Formula; Space group; Case; Method; Result
Rb3CrS4; P-421c; -; r²SCAN; mean atomic volume 31.3 Å3/atom
K2AgAuO4; Amm2; -; r²SCAN; bulk elastic modulus 36 GPa
Sr₂NbN₃; C2/c; -; r²SCAN; "ρ 4.85 g cm⁻³; energy above the convex hull of competing phases -203 meV atom⁻¹; cohesion energy 5.36 eV/atom"
NaAlO₂; Fd3̄m; -; r²SCAN; bulk elastic modulus 167 GPa
Mg₆WMoO₁₂; R3̄; -; r²SCAN; "ρ 4.72 g cm⁻³; energy above the convex hull of competing phases 47 meV atom⁻¹; cohesion energy 5.58 eV/atom"
PtSnBr6; P1; -; rev-vdW-DF2; "ρ 5.30 g cm⁻³; energy above the convex hull of competing phases 22 meV atom⁻¹"
L10 TiGa; P4/mmm; -; the RPA on formation and cohesion (on PBEsol's orbitals); cohesive energy E_coh from ACFDT-RPA 4.02 eV/atom
HgIF; P4/nmm; -; r2SCAN+rVV10; E_form -0.89 eV/atom
Fe₆SiP₂; P6̄2m; -; r²SCAN; "ρ 6.88 g cm⁻³; energy above the convex hull of competing phases 56 meV atom⁻¹; cohesion energy 4.62 eV/atom; DOS at E_F 0.64 per eV per atom"
NaGaSe₂; I4̄2d; spin-unpolarized; PBE; E_form -0.86 eV/atom
EuGd₃C₂Cl₃; P2₁/m; -; PBE; "maximum on-site magnetic moment 6.91 μ_B; net magnetization 1.56 T; modulus of the electron spin polarization P(E_F) 100 %; energy of the lowest non-ferromagnetic order relative to the ferromagnetic state 1 meV per magnetic atom"
LuIr₂Ge₂; P4/nmm; -; PBE; E_form -0.67 eV/atom